Computed values

Q: What does HSE give for a complex of substitutional Si on the Ga site and a vacancy on the Ga sublattice in zinc-blende GaP (space group F-43m, No. 216) (charge +1, spin 3/2, about Cs symmetry, nucleus: Ga with 4 P at 2.34 to 2.39 Å, 5.98 Å from the atom with the most spin, mean of 2 alike) (remark: the ground state is unsure; the isotropic part lacks core polarization)?
A: The principal value of A(⁶⁹Ga) closest to zero is -16.6 MHz, the intermediate-magnitude principal value of the ⁶⁹Ga hyperfine tensor is -19.6 MHz and the largest-magnitude principal value of the ⁶⁹Ga hyperfine tensor is -20.5 MHz.

Q: What does r²SCAN give for an ordered substitutional alloy with W occupying 1/16 of the Mo sites in Mo (space group Im-3m, No. 229) (Mo₁₅W cell in Pm-3m, no net charge)?
A: The average lattice parameter a referred to the host unit cell is 3.152 Å.

Task: estimate the r²SCAN on HSE06 geometries result for substitutional Co on the Sn site in tetragonal rutile SnO₂ (charge -1, S = 2, approximately D2h symmetry).
Answer: sum of Co atomic spin populations 3.11 electrons, sum of O atomic spin populations 0.87 electrons and sum of Sn atomic spin populations 0.02 electrons

Task: estimate the LAK on r²SCAN geometries result for the 4H polytype of SiC (P6₃mc) with beryllium substituted for 2.78% of its carbon atoms (1.3×10²¹ dopants per cm³) (charge-neutral periodic doping, quasicubic site bonded to 4 silicon atoms, cell fixed to the undoped r2SCAN lattice, dopant site symmetry 3m, no spin-orbit interaction) (remark: not checked against measurements; another form is close in energy, and other methods may prefer it).
Answer: energy shift of the bottom of the conduction band on doping, with the cores of the host atoms lined up 0.119 eV, Bloch spectral weight of the CB edge 95 %, atom-projected weight of Be at the conduction band edge EC 0.9 % and exchange splitting of the conduction band minimum (minority minus majority spin) 0.054 eV

Q: What does one-shot HSE06 on r²SCAN+rVV10 orbitals and geometries give for a free-standing (111) film of 6 cation layers cut from polar orthorhombic (Pca21) Hf0.5Zr0.5O2 (polar axis c, Hf and Zr in alternate planes, 1×2 cell, with 2 × (OH⁻ added on the positive face and H⁺ added on the negative face), doped with 2 La for Hf and 1 O vacancy per 91 Å² cell, dopants in the middle layers) (remark: not checked against measurements)?
A: The E_sol (from h-La₂O₃, releasing m-HfO₂) is 0.716 eV per La.

Task: estimate the HSE result for substitutional W on the Zn site in Zn₇MgSe₈ (space group F-43m, No. 216) (atomically ordered alloy, substitution at the 4b Wyckoff site, 4 neighbouring Se atoms, average site–Se distance 2.47 Å) (remark: spin-orbit coupling matters here, and is left out; less sure for a partly filled d or f shell; the host's gap may be too narrow).
Answer: E(+2/+1) - E_VBM 1.27 eV, E_CBM - E(+2/+1) 1.22 eV, E(+1/0) - E_VBM 1.87 eV and E_CBM - E(+1/0) 0.62 eV

Task: estimate the G0W0@ωB97X-D3(BJ)//ωB97X-D3(BJ) result for gaseous Ir(acac)2 (name: bis(acetylacetonato)iridium) (remark: not checked against measurements).
Answer: binding energy of occupied level 1 counted down from the HOMO, degenerate levels counted once 7.0 eV, binding energy of occupied level 2 counted down from the HOMO, degenerate levels counted once 7.3 eV, binding energy of occupied level 3 counted down from the HOMO, degenerate levels counted once 7.3 eV, binding energy of occupied level 4 counted down from the HOMO, degenerate levels counted once 7.5 eV, binding energy of occupied level 5 counted down from the HOMO, degenerate levels counted once 7.6 eV and binding energy of occupied level 6 counted down from the HOMO, degenerate levels counted once 7.8 eV

Task: estimate the r²SCAN-D4//rev-vdW-DF2 result for solid In(C13H30N3S)(Me)2 (C13H30N3S has SMILES CC(C)(C)N=S(C)(=NC(C)(C)C)[N-]C(C)(C)C) (molecular crystal, space group P21/c, 8 formula units per primitive cell, hypothetical packing copied from the Al analogue, an ordered model of a disordered crystal) (remark: the same calculation in rev-vdW-DF2 missed its lab check on differences between like compounds; the real compound may be bridged, and far less volatile).
Answer: electronic sublimation energy (no vibrational corrections) 99.1 kJ/mol, approximate solid-to-gas enthalpy change at 298 K (static energy change − 2RT) 94.1 kJ/mol and D4 London dispersion contribution to the sublimation energy (no vibrations) 69.1 kJ/mol

Q: What does rev-vdW-DF2//r²SCAN+rVV10 give for the reaction N-AlH2(NMe3)* + NH3 → N-AlH(NH2)(NMe3)* + H2 (co-reactant's ligand exchange; following N-H* + AlH3(NMe3) → N-AlH2(NMe3)* + H2; the grafted Al is bonded to one N and two NH2 of the surface) on AlN(10-10) passivated with one NH₂ group per top-layer Al and one H atom per top-layer N (in-plane supercell area of 0.93 nm²) (remark: not checked against measurements; other bonds change too)?
A: The E(separated products) − E(separated reactants) is -0.66 eV and the energy cost of releasing the product molecule from the surface into the gas phase is 0.08 eV.

Task: estimate the r²SCAN result for a Zn atom (bonded to 5 O at 1.86 to 2.39 Å) in amorphous In-Zn-O with In:Zn = 2:1 (pristine, quenched model 7) (remark: such values missed their lab check; a learned potential made the glass).
Answer: ⁶⁷Zn NMR quadrupolar coupling parameter C_Q -30.9 MHz and asymmetry parameter η of the electric field gradient tensor 0.56

Task: estimate the HISS result for interstitial H near the Si(001)/Si₂N₂O interface (5.6 Å into the Si from interface 1, bonded to 2 Si at charge +1, bonded to 1 Si at charge -1) (remark: one site in one model; its depth differs with its charge; the same calculation in HSE06 missed its lab check).
Answer: ε(+1/-1) − E_VBM, Si 1.09 eV

Q: What does HSE give for Lu on Hf's site next to S on O's site in monoclinic HfO2 (space group P21/c) (charge 0, spin 1/2, on the O site with 3 Hf at a mean 2.08 Å, about C1 symmetry, nucleus: O with 3 Hf at 2.12 to 2.24 Å and 1 Lu at 2.29 Å, 2.89 Å from the atom with the most spin) (remark: this charge is never the stable one)?
A: The a_iso(¹⁷O) is -14.9 MHz, the ¹⁷O anisotropic hfi parameter (A∥ − a)/2 is -6.28 MHz, the ¹⁷O NQCC is 0.27 MHz, the ηQ is 0.73, the site spin magnetisation (Voronoi-cell integration) is 0.042 electrons and the integrated s spin density inside the atomic PAW sphere is 0.002 electrons.

Q: What does RPBE on rescaled r²SCAN geometries give for an unsupported (001) film with a thickness of 2.85 nm, made of TaP (space group I4₁md, No. 109) (thickness: 20 atomic layers, termination: asymmetric (Ta on top), temperature: 300 K, transport axis: in-plane <100> with the higher conductance) (remark: not checked against measurements; functionals differ widely on its moments)?
A: The ballistic conductance per width G/W at -0.2 eV relative to the Fermi level is 14.4 G₀/nm, the ballistic conductance per width G/W at -0.1 eV relative to the Fermi level is 12.0 G₀/nm, the ballistic conductance per width G/W at +0.1 eV relative to the Fermi level is 7.80 G₀/nm and the ballistic conductance per width G/W at +0.2 eV relative to the Fermi level is 6.92 G₀/nm.

Q: What does BEEF-vdW on rev-vdW-DF2 geometries give for an ordered monolayer of the phosphonic acid C11H25O3P (R-PO(OH)2 → RPO3H* + H*, R = undecyl, H* on a surface anion) on bare GaN(10-10) surface (4.06 molecules/nm², 2 per cell) (remark: this kind of calculation missed its lab check; such changes were mostly too negative; protons moved, so the layer isn't quite the equation's product)?
A: The change in work function after coating, taken as the vacuum-level step with band bending neglected is 0.67 eV.

Task: estimate the HSE06 on r²SCAN geometries result for an O atom (bonded to 3 Ga; 2.75 Å from the defect) at an O vacancy with one H 2.2 Å away (charge -1; as H on metal; the missing O was bonded to 2 Ga and 1 Zn; the metals nearest to the vacant site are Ga at 1.6 Å, Ga at 1.7 Å, Zn at 2.4 Å, Ga at 3.0 Å and Ga at 3.1 Å) in amorphous Ga-Zn-O with Ga:Zn = 5:1 (remark: such values missed their lab check; a learned potential made the glass; metals trap two of the electrons).
Answer: C_Q (e²qQ/h) of ¹⁷O 6.32 MHz

Task: estimate the r²SCAN-D4/SMD//B3LYP-D4 with no outer waters result for the aqueous reduction reaction [TiOCl₃(H₂O)₂]⁻ + H⁺ + e⁻ ⟶ [TiCl₃(OH)(H₂O)₂]⁻ (remark: the same calculation in ωB97M-V/SMD missed its lab check; the method's mean absolute error on like measurements is 0.26 V).
Answer: standard electrode potential relative to the standard hydrogen electrode (SHE) -0.49 V

Q: What does ωB97X-D3(BJ) give for the oxidative addition RuH₂(PF₃)₃(g) + SiH₂Cl₂(g) → RuH₂(SiH₂Cl)Cl(PF₃)₃(g)?
A: The activation entropy at 298 K and 1 bar relative to the separated reactants on the singlet surface is -199.9 J/(mol K) and the vibrational zero-point component of Δ‡H on the singlet PES referenced to the separated reactants is 6.2 kJ/mol.

Q: What does r²SCAN with a full core hole give for an O atom (neighbours Ga at 1.86 Å (which has 4 O), Ga at 1.87 Å (4 O), In at 2.17 Å (5 O); 2.55 Å from the defect) at an O vacancy (charge +2; the missing O was bonded to 3 In and 1 Ga; nearest metals In at 2.0 Å, In at 2.2 Å, Ga at 2.4 Å, In at 2.8 Å and Zn at 3.6 Å) in amorphous InGaZnO4 of low density (4.75 g/cm³) (1 eV broadening, energy scale calibrated to ZnO's measured peak) (remark: such values missed their lab check; a learned potential made the glass; includes a lasting rearrangement of the glass)?
A: The O K-edge onset energy (σ = 0.25 Mb) is 532.41 eV, the O K-edge XAS centroid (528–548 eV) is 538.60 eV, the O K-edge NEXAFS peak position (1st of 3) is 534.2 eV, the O K-edge NEXAFS peak energy (2nd peak out of 3) is 536.2 eV and the O K-edge absorption peak energy (3rd of 3 peaks) is 543.9 eV.

Task: estimate the r²SCAN+rVV10 + harmonic transition-state theory on rescaled r²SCAN geometries and vibrations result for Cl migration by the interstitial mechanism in Ti2CN (space group I41/amd) (at rest Cl takes a site of C and pushes that atom out, in the fastest direction, along [001]) (remark: not checked against measurements; the lowest interstitial has a host atom off its site, which may take a high barrier to reach; in the undisturbed crystal it would dissolve less, bind to vacancies much more strongly and perhaps move faster; the small cell strains the interstitial, raising its energy; the small cell strains the saddle, raising its energy; a lower path may have been missed; most of the impurity would be trapped at vacancies, so a measured diffusivity would be lower; reaching this path from the most stable site may cost more).
Answer: log10 diffusivity (m²/s, T = 100 °C) -65.5, log10 diffusivity (m²/s, T = 400 °C) -39.5, log10 diffusivity (m²/s, T = 800 °C) -27.6, diffusion Ea (local Arrhenius slope, 400 °C) 4.30 eV and log₁₀[D₀/(m² s⁻¹)] at 400 °C -7.4

Q: What does HISS give for interstitial B in BN (space group F-43m) (net spin 1 μB at charge 0 and 0 μB at charge -1)?
A: The mass-weighted displacement ΔQ between charge states 0 and -1 is 0.44 amu^½ Å and the largest atom displacement on changing charge state, 0/-1 is 0.05 Å.

Q: What does HSE06 on r²SCAN geometries give for a Zn atom (bonded to 5 O; 2.49 Å from the defect) at interstitial H (charge -1; as a hydroxyl; nearest metals Ga at 2.4 Å, Zn at 2.5 Å, Zn at 2.5 Å, Ga at 2.8 Å and Ga at 3.0 Å) in amorphous Ga-Zn-O with Ga:Zn = 1:1 (remark: such values missed their lab check; a learned potential made the glass; metals trap two of the electrons; the sign means little, as η is near 1)?
A: The ⁶⁷Zn NMR quadrupolar coupling parameter C_Q is 13.9 MHz.

Q: What does HSE give for an O vacancy near the interface of amorphous Al2O3 on ZnO(11-20) (2.3 Å into the ZnO from interface 1, at a site bonded to 4 Zn) (remark: one site in one model)?
A: The net magnetic moment (spin only) in charge state 0 is 0.00 μB and the smallest Zn-Zn interatomic distance across the vacant site (charge state 0) is 2.75 Å.

Q: What does HSE give for Ge on C's site next to Mg on C's site in C (space group Fd-3m) (charge +1, spin 1/2, about Cs symmetry, nucleus: C with 3 C at 1.47 to 1.60 Å and 1 Mg at 1.86 Å, with the most spin)?
A: The principal ¹³C hyperfine coupling constant of smallest magnitude is 24.8 MHz, the intermediate-magnitude principal value of the ¹³C hyperfine tensor is 25.4 MHz, the ¹³C hyperfine principal value Azz (largest in magnitude) is 153 MHz and the core contribution to A_iso(¹³C) is -50.3 MHz.

Task: estimate the RPBE at r²SCAN's lattice result for a complex of substitutional Na on the Zn site and a Li interstitial in B4 ZnO (charge 0, Cs symmetry, local vibrational mode: the 2nd highest of 2) (remark: its lab check passed, but had no case like this; the structure may be metastable in r2SCAN; may lie within the host's longitudinal optical band).
Answer: harmonic wavenumber 598 1/cm

Q: What does DFT-LDA give for Zn-Ti co-doped h-BN-like GaN (16.7% Zn, 16.7% Ti of cation sites), constrained to be planar (Ga₃₂Zn₈Ti₈N₄₈ SQS supercell, one configuration, coherent with wurtzite (0001) at -2% biaxial strain) (remark: not checked against measurements)?
A: The energy relative to the wurtzite film is 515.4 meV per formula unit.

Task: estimate the G0W0@ωB97X-D3(BJ)//ωB97X-D3(BJ) result for gaseous WF4Cl2 (name: dichlorotetrafluorotungsten) (remark: not checked against measurements).
Answer: binding energy of occupied level 7 counted down from the HOMO, degenerate levels counted once 16.5 eV, binding energy of occupied level 8 counted down from the HOMO, degenerate levels counted once 16.5 eV, binding energy of occupied level 9 counted down from the HOMO, degenerate levels counted once 17.4 eV, binding energy of occupied level 10 counted down from the HOMO, degenerate levels counted once 18.4 eV, binding energy of occupied level 11 counted down from the HOMO, degenerate levels counted once 18.6 eV and binding energy of occupied level 12 counted down from the HOMO, degenerate levels counted once 19.2 eV

Task: estimate the transition-state theory on RPBE with r²SCAN+rVV10's prefactor result for one adsorbed Al atom on an Ag(100) substrate (remark: the same calculation in r2SCAN+rVV10 missed its lab check on barriers; the prefactor is assumed, and may be tenfold off).
Answer: per-path rate constant for adatom exchange with a surface atom at 25 °C 1.7e+09 s⁻¹, per-path rate constant for adatom exchange with a surface atom at 100 °C 8.8e+09 s⁻¹, per-path rate constant for adatom exchange with a surface atom at 250 °C 5.7e+10 s⁻¹ and per-path rate constant for adatom exchange with a surface atom at 400 °C 1.6e+11 s⁻¹

Q: What does LAK on r²SCAN geometries give for lead-doped R3m InGaZnO₄ with a dopant concentration of 1.4×10²¹ cm⁻³ (11.1% of the gallium sites) (crystal with separate Ga and Zn layers, neutral dopants in a periodic supercell, undoped r2SCAN lattice parameters, without SOC) (remark: not checked against measurements; its carriers are neither clearly free nor bound)?
A: The calculated mean energy of the majority-spin in-gap impurity band above the valence band maximum is 1.40 eV, the calculated low-energy edge of the spin-majority impurity band (IB) in the forbidden gap, measured from the VB top is 0.98 eV, the calculated top of the spin-up (majority) in-gap impurity band, referenced to the valence band top is 1.50 eV, the degree of filling of the spin-majority impurity band in the forbidden gap is 96 %, the in-gap IB weight on Pb (majority spin, ↑) is 33 % and the proportion of the impurity-induced majority-spin gap states on the lead atom's nearest neighbours is 48 %.

Q: What does HSE give for C on Si's site next to a vacancy of Si in 4H-SiC (space group P63mc) (on the hexagonal site of Si and the hexagonal site of Si, net spin 1 μB at charge +1 and 0 μB at charge 0) (remark: the same atoms are lower as another defect; may be a broken-symmetry spin state; the spin is unsure)?
A: The mass-weighted displacement ΔQ between charge states +1 and 0 is 1.65 amu^½ Å and the largest atom displacement on changing charge state, +1/0 is 0.29 Å.

Task: estimate the RPBE ΔSCF on r²SCAN+rVV10 geometries result for a surface Ta atom (bonded to H and 3 N, and to C of the adsorbate; level with the adsorbate-free surface's top heavy atom) beside reacted HCOOH (split into CH2O (on Ta) and O (on Ta)) on bare θ-TaN(0001), ending in Ta (adsorbed at an areal density of 1.12/nm²) (remark: its lab check passed, but had no case like this; the surface is metastable, as it has a lower form; other products may be lower).
Answer: Ta 4f7/2 relative binding energy (substrate line set to zero) -0.63 eV

Q: What does harmonic transition-state theory on rev-vdW-DF2 give for the reaction Rh(C2H4)2(acac)* → Rh(C2H4)2* + acac* on Rh(111) precovered with 1.3 acac per nm² (1.57 nm² cell, acac: acetylacetonate) (remark: this method missed its lab check on clean surfaces' barriers; any barrier to entering the layer is left out; may be too fast, as any rise to the separated fragments isn't counted)?
A: The decadic logarithm of the reactive sticking coefficient at 300 °C in the absence of blocking by the layer is 0.0.

Task: estimate the HSE result for N_O defect near the interface between amorphous Al₂O₃ and the amorphous InGa₃Zn₂O₈ beneath it (interface 1, depth 2.5 Å into a-InGa₃Zn₂O₈, CN(Ga) = 2, CN(Zn) = 2) (remark: one site in one model; a metastable level; this method missed its lab check; includes rebonding).
Answer: ε_vert(0→-1) − E_VBM(a-InGa₃Zn₂O₈) 3.26 eV, lattice relaxation energy following the vertical 0 → -1 transition 1.61 eV, ε_vert(-1→0) − E_VBM(a-InGa₃Zn₂O₈) 0.50 eV, lattice relaxation energy following the vertical -1 → 0 transition 1.15 eV and mass-weighted displacement ΔQ between charge states 0 and -1 6.4 amu^½ Å